DFT results

CuAu-I ordered In0.5Ga0.5As, Ru_Ga, alloy with ordered site occupancies, energetically preferred defect structure taken separately for each charge; DFT (r2SCAN) (remark: not checked against measurements); lowest principal value of the elastic dipole (positive if it expands the crystal) (charge +1, Fermi level at the valence band top): -2.6 eV; middle principal value of the elastic dipole (positive if it expands the crystal) (charge +1, Fermi level at the valence band top): -0.4 eV; highest principal value of the elastic dipole (positive if it expands the crystal) (charge +1, Fermi level at the valence band top): -0.4 eV
an isolated pair of neutral Al and Zr atoms, lowest electronic state found, head-on collision, by centre-of-mass energy; scalar-relativistic PBE0 (remark: not checked against measurements); distance of closest approach (at 1000 eV): 0.508 Å; distance of closest approach (at 3000 eV): 0.3342 Å
N(CH3)2(ads) on CoAl(110), mixed Al–Co termination, 0.91 nm² of surface per periodic cell; optB88-vdW//rev-vdW-DF2 (remark: not checked against measurements; the program warned about an electronic state); mean formation energy per adsorbate (5.5 per nm², against CH4(g), NH3(g) and H2(g)): 1.66 eV
the aqueous oxidation of the Ge-Si bond of GeH-Si at a corner of a ten-atom cage cut from silicon and capped with H, as on a (111) face, with Si elsewhere (a cluster model of SiGe) by peracetic acid, 3 further explicit waters, etchant at 1 mol/L, multistep oxidation; ωB97M-V/C-PCM//B3LYP-D4 (remark: this method missed its lab check; the change with temperature is unreliable; ωB97M-V's barriers for Ge and SiGe are far above those from measured etch rates); log10 of the Eyring rate per bond in s⁻¹ (80 °C, 1 mol/L of etchant): -7.9
pristine molybdenum (110) substrate, C atom (bonded to 3 F and C) of intact adsorbed CF3COOH, coverage = 0.89/nm2; RPBE ΔSCF on r²SCAN+rVV10 geometries (remark: not checked against measurements); core-level C 1s binding-energy shift (relative to C bonded to 3 F and C in gaseous CF3COOH, after adding the adsorbate-free surface's work function): -2.90 eV
coincidence interface of Al-terminated θ-CuAl2(001) with TiN(001), 1:4 surface unit cells, twist angle 0°, in-plane strain in TiN of 0.3% and 0.3%; DFT (r2SCAN) (remark: not checked against measurements; an idealized interface); work of cleaving inside the CuAl2, leaving its interfacial layer attached: 2.53 J/m²
clean (001) surface of C54-type TiSi2, reaction [C4H9S]* + HfCl4 → Cl* + [C4H9S]HfCl3 at a full inhibitor layer of butanethiol (bound by BuSH → C4H9S* + H*; 5.1 per nm²), A = 1.57 nm², P = 10 Pa; transition-state theory on rev-vdW-DF2//r²SCAN+rVV10 (remark: not checked against measurements; a higher saddle may lie on the way; from a constrained structure, not a true saddle; other bonds change too; the slab has a lower form; with estimated vibrations); log10 of the net rate per site in s⁻¹, ignoring competing reactions (150 °C): -29.1; log10 of the net rate per site in s⁻¹, ignoring competing reactions (250 °C): -23.7; log10 of the net rate per site in s⁻¹, ignoring competing reactions (350 °C): -20.0
layered hexagonal (held flat) AlN with Sc on 16.7% of the cation sites, clamped to the wurtzite phase's (0001) plane at 0% biaxial strain, one quasi-random Al40Sc8N48 cell; DFT (PBEsol) (remark: not checked against measurements); energy relative to the wurtzite film: 288.5 meV per formula unit
the gas-phase dissociation SnCl(NMe2) → Sn(NMe2) + Cl; B2GP-PLYP-D3(BJ)//ωB97X-D3(BJ) (remark: not checked against measurements); bond dissociation energy at 0 K: 4.11 eV
clean (110) surface of tungsten, Si2Cl6 adsorbed on a full inhibitor layer of butanethiol (bound by BuSH → C4H9* + S* + ½ H2; 2.7 per nm²), cell footprint 1.48 nm²; transition-state theory on r²SCAN+rVV10 (remark: not checked against measurements; with estimated vibrations); Arrhenius activation energy of molecular desorption (400 °C): 0.51 eV; log10 of the prefactor of molecular desorption in s⁻¹ (400 °C): 16.9; log10 of the rate constant of molecular desorption in s⁻¹ (250 °C): 11.9; log10 of the rate constant of molecular desorption in s⁻¹ (400 °C): 13.0
amorphous In-Ga-Zn-O (In:Ga:Zn = 1:1:4), H atom (neighbours Ga at 1.56 Å (which has 3 O); nearest O at 2.61 and 2.61 Å) at interstitial H (charge -1; as H on metal; nearest metals Ga at 1.6 Å, Zn at 2.6 Å, Zn at 2.9 Å, Zn at 3.0 Å and Zn at 3.0 Å); DFT (r2SCAN) (remark: such values missed their lab check, which had only other elements; a learned potential made the glass; usually not the lowest form at this charge); quadrupole coupling C_Q of ²H: 0.072 MHz; field-gradient asymmetry η: 0.00
amorphous InGaZnO4 (cooled at 270 K/ps), O atom (bonded to 1 In, 1 Ga and 2 Zn; 3.10 Å from the defect) at interstitial H (charge +1; as a hydroxyl; nearest metals Ga at 2.3 Å, Ga at 2.5 Å, In at 3.2 Å, Ga at 3.4 Å and In at 3.5 Å); LAK on r²SCAN geometries (remark: such values missed their lab check; a learned potential made the glass; includes a lasting rearrangement of the glass; the sign means little, as η is near 1); quadrupole coupling C_Q of ¹⁷O: -2.51 MHz
AuLi2Sb in F-43m, No. 216, cell and coordinates from the r²SCAN meta-GGA; DFT (r2SCAN) (remark: the lattice has imaginary phonons at 295 K in one or more functionals); mean Fermi velocity: 5.75 ×10⁵ m/s
amorphous In-Ga-Zn oxide (In:Ga:Zn = 2:3:1), H atom (neighbours Ga at 1.63 Å (which has 3 O), In at 2.07 Å (4 O); nearest O at 2.61 and 2.69 Å) at an O vacancy holding one H (charge 0; as H on metal; the missing O was bonded to 1 In and 2 Ga; nearest metals Ga at 1.9 Å, In at 1.9 Å, Ga at 2.1 Å, Ga at 3.1 Å and Ga at 3.6 Å); HSE06 on r²SCAN geometries (remark: not checked against measurements; a learned potential made the glass; this form is never the stable one in HSE06); isotropic ¹H hyperfine coupling: 91 MHz; principal ¹H hyperfine value (smallest in size): 78.0 MHz; principal ¹H hyperfine value (middle in size): 79.0 MHz; principal ¹H hyperfine value (largest in size): 115 MHz
gaseous Zr(C6H8B)(C7H7) (C6H8B has SMILES CB1C=C[CH-]C=C1, C7H7 has SMILES C1=CC=C[CH-]C=C1), from the crystal with space group Pbca, 8 formula units per primitive cell; r²SCAN on an unrelaxed geometry taken from a crystal; energy of the S = 1 state relative to the S = 0 state: 188 kJ/mol
AlCTi2 in P6_3/mmc, No. 194, H at a vacancy trap on the Ti sublattice, 3-fold Ti-coordinated H, one Al atom transferred from the Al to the Ti sublattice; r²SCAN+rVV10 on rescaled r²SCAN geometries (remark: not checked against measurements; the lone vacancy reconstructs, with one Al atom moved from its own site to a site of Ti); binding energy of interstitial H to the vacancy (positive if they attract, without zero-point energy): 0.82 eV; binding energy of interstitial H to the vacancy (positive if they attract, with zero-point energy from r2SCAN): 0.85 eV
(-111)-oriented monoclinic HfO2 after surface hydroxylation (2.3 × 10¹⁴ terminal and 2.3 × 10¹⁴ bridging OH groups/cm²), C atom (in C6H15O3Si; bonded to 2 H, O and C; one of 3 alike) of the adsorbed product of the step O-H* + Si(OEt)4 → O-Si(OEt)3* + EtOH, coverage = 0.76/nm2; HSE06 ΔSCF on r²SCAN+rVV10 geometries (remark: not checked against measurements; the product may have lower forms); core-level C 1s binding-energy shift (relative to C bonded to 2 H, O and C in gaseous Si(OEt)4): -0.73 eV
gaseous ZnMe(Me-amd), Me-amd: N,N'-dimethylacetamidinato; PBE0-D3(BJ); dipole moment: 2.62 D; HOMO energy: -5.71 eV; calculated HOMO-LUMO gap: 5.40 eV; zero-point energy: 435.5 kJ/mol; standard entropy at 298 K: 463 J/(mol K); harmonic wavenumber of the strongest infrared band: 1599 cm-1
rearranged InOI⁺ → InI⁺ + O (gas phase); ωB97M-V//ωB97X-D3(BJ) (remark: not checked against measurements); dissociation energy at 0 K: 3.25 eV
vapor-phase conversion of Ru(CO)3 into RuH2(CO)3 via H2 oxidative addition; CCSD(T)//ωB97X-D3(BJ) (remark: the same calculation in ωB97M-V missed its lab check on transition metals' reaction enthalpies); reaction enthalpy at 298 K: -120.7 kJ/mol
isolated system of one neutral xenon atom and one neutral bismuth atom, state: lowest found, energy reference: free atoms; scalar-relativistic PBE0 (remark: not checked against measurements; lacks spin-orbit coupling, which matters here); interaction energy (2 Å apart): 11.27 eV; interaction energy (2.2 Å apart): 5.874 eV; interaction energy (2.4 Å apart): 3.216 eV; interaction energy (2.6 Å apart): 1.969 eV; interaction energy (2.8 Å apart): 1.437 eV; interaction energy (3 Å apart): 0.814 eV
Ge in Fd-3m, No. 227, uniaxial tension along [100] superimposed on a constant hydrostatic pressure of 4 GPa, other stress components relaxed, stress and strain relative to the hydrostatic state; DFT (r2SCAN); volume change (at 15% tensile strain): 7.8 %; volume change (at 17.5% tensile strain): 9.2 %; volume change (at 20% tensile strain): 10.4 %; volume change (at 22.5% tensile strain): 11.6 %; volume change (at 25% tensile strain): 12.3 %; volume change (at 27.5% tensile strain): 12.2 %
MoP in P-6m2, No. 187, freestanding 0.8-nm-thick (0001)-oriented thin film, 5 atomic layers thick, Mo-terminated top and bottom, top side covered with 5.5 ordered H adatoms per nm²; DFT (r2SCAN) (remark: magnetic here, unlike the bulk, perhaps spuriously; functionals differ widely on its moments); density of states at the Fermi level (per atom of the conductor): 0.804 states/(eV atom)
amorphous In-Ga-Zn-O (In:Ga:Zn = 3:1:2), O atom (bonded to 2 In and 1 Ga; to 3 In and 1 Ga without the defect; 2.77 Å from the defect) at an O vacancy (charge 0; the missing O was bonded to 2 In and 1 Ga; nearest metals In at 1.7 Å, In at 1.9 Å, Ga at 2.3 Å, In at 3.3 Å and In at 3.7 Å); LAK on r²SCAN geometries (remark: such values missed their lab check; a learned potential made the glass; it may ionize in a larger cell); quadrupole coupling C_Q of ¹⁷O: -4.01 MHz